Ti2OSe2 [I4/mmm] was studied in r2SCAN+rVV10, where its largest atom-resolved magnetic moment equals 0.47 Bohr magnetons, its magnetic polarization J equals 0.00 T, its magnitude of the spin polarisation of the Fermi-level density of states equals 0.00 % and its energy change from FM to the most stable non-FM ordering equals -17 meV per magnetic atom.

Within r2SCAN+U, Ba2La4CuPtO10 [Cmmm] is found to have a formation energy of -2.97 eV per atom.

VHBr [Pmmn] was studied in r2SCAN+rVV10, where its volume per atom equals 16.8 Å³/atom.

FeTe [I-4m2] was studied in r2SCAN+rVV10, where its mass density equals 5.53 g/cm^3 and its E_coh per atom equals 3.62 eV per atom. Experiment gives FeTe (P4/nmm) a cohesive energy of 650 kJ/mol (heats of formation). Experiment gives FeTe (tetragonal, P4/nmm) a density of 6.8 g/cm³ (298 K).

Within PBEsol+DMFT at 600 K with a fixed double counting, paramagnetic, Ti4Mn3Ga [Im-3m] (double counting: fixed, bands: pbesol, kelvin: 600) is found to have a paramagnetic DMFT band gap of 0.0 eV, a ratio of the DMFT effective mass to the band mass of 1.38, a DMFT Sommerfeld coefficient Cel/T per formula unit of 26.6 mJ/(mol K²), a maximum persistent local magnetic moment along one axis in the paramagnetic state (DMFT) of 0.43 Bohr magnetons and a largest instantaneous local magnetic moment along one axis from DMFT of 1.94 Bohr magnetons.

Within DFT (r2SCAN), LiScO2 [I41/amd] is found to have a formation energy of -3.25 eV per atom.

Within r2SCAN+rVV10, AuInTe2 [P42/mbc] is found to have a volume per atom of 30.3 Å³/atom.

Within r2SCAN+U+rVV10, NiSb3O6 [Cmmm] is found to have a volume per atom of 12.4 Å³/atom.

Y2NiFeO6 [P21/c] was studied in r2SCAN+U, where its volume per atom equals 11.0 Å³/atom.

SrMg2O3 [Immm] was studied in r2SCAN+rVV10, where its computed VBM–CBM gap equals 4.08 eV.

CaCo2P2 [P4/nmm] was studied in DFT (r2SCAN), where its mass density equals 5.26 g/cm^3, its energy above the convex hull of competing phases equals 96 meV/atom, its E_coh per atom equals 4.42 eV per atom and its total density of states (TDOS) at EF equals 0.49 per eV per atom.

Within DFT (r2SCAN), Sr3MoTe5 [Pma2] is found to have a volume per atom of 34.6 Å³/atom.

Within rev-vdW-DF2, HgBF4 [R-3m] is found to have a mass density of 5.03 g/cm^3 and an energy above the convex hull of competing phases of 23 meV/atom.

Cu2RuTe3 [Cmc21] was studied in r2SCAN+rVV10, where its volume per atom equals 20.6 Å³/atom.

Cu2Ga2O5 [P-1] was studied in DFT (r2SCAN), where its magnetic moment per atom equals 0.00 μB per atom.

Within DFT (r2SCAN), W3Mo4Co [Im-3m] is found to have a magnetic moment per atom of 0.33 μB per atom.